{"compound": "C4HN5", "space_group": "P21/c", "method": "r2SCAN+rVV10", "Pugh ratio (K/G)": 1.96, "longitudinal speed of sound [km s⁻¹]": 4.13, "transverse acoustic velocity [km s⁻¹]": 2.28, "Debye sound velocity v_D [km s⁻¹]": 2.54, "Debye temperature [K]": 330, "glass limit of κ_lat [W m⁻¹ K⁻¹]": 0.92}